First-principles data

hydrogenated amorphous silicon carbonitride (SiCN:H) with 39% H (modelled as Si36N22C28H54), reaction Si-N + HBr → Si-Br + H-N of one molecule with one Si-N bond, at one 1.76 Å bond picked for a low transition state, with the attacked Si bonded to 1 H, 1 N and 2 C, and the leaving N to 3 Si at angles of 112° and 128° to the bond, before the molecule comes; r2SCAN+rVV10 (remark: the glass is a bond-switching model); Bader charge of the attacked Si: 2.83 e; Bader charge of the leaving N: -2.32 e
monoclinic hafnia (space group P2_1/c, No. 14), gold incorporated on the hafnium sublattice, charge 0, spin 1/2, about C1 symmetry, nucleus: Hf with 7 O at 2.07 to 2.16 Å, 2.07 Å from the atom with the most spin; r2SCAN on HSE06 geometries (remark: this charge is never the stable one; the isotropic part lacks core polarization); isotropic ¹⁷⁷Hf hyperfine coupling a: -23.6 MHz; axial ¹⁷⁷Hf hyperfine coupling b (A∥ = a + 2b): 0.68 MHz